Calculated properties

compound  symmetry  functional  orbital magnetic moment of germanium with spins along [1 −1 1] [μB]  orbital magnetic moment of germanium with spins along [110] [μB]
CuRhCoGe  F-43m  r²SCAN with spin–orbit coupling  -0.003  0.001